Computed values

slab model of the orthorhombic Pca21 ZrO₂ (001) surface (free-standing, 2 cation layers), polar c axis, 2 H₂O adsorbed on each surface per 27 Å² cell, surfaces labeled by the as-cut polarization | r2SCAN+rVV10 (remark: this method missed its lab check; the film left that phase as it relaxed, and what it became depends on the search; rough, as the bare film leaves this phase) | binding energy per adsorbed H₂O relative to the pristine film (negative for favorable binding): -1.467 eV
a free-standing (001) film of 6 cation layers cut from polar orthorhombic (Pca21) Hf0.5Zr0.5O2, polar axis c, Hf and Zr in alternate planes, at -1.5% biaxial strain, with 1 × (OH⁻ added on the positive face and H⁺ added on the negative face) per 26 Å² cell | r2SCAN+rVV10 (remark: not checked against measurements; rough, as the bare film leaves this phase) | reaction energy relative to the bare film per pair of charges added to the surfaces, with uptake of H₂O (negative if favorable): -0.797 eV
vacuum-separated HfO₂ (100) slab containing 8 cation planes and constructed from the tetragonal structure (space group P42/nmc), indexing cell 3.6 Å × 3.6 Å × 5.2 Å, HF uptake of 1 per 37 Å² per side | r2SCAN+rVV10 (remark: not checked against measurements; it may have no barrier to the lower form; rough, as the bare film leaves this phase; only metastable) | binding energy per adsorbed HF relative to the pristine film (negative for favorable binding): -2.186 eV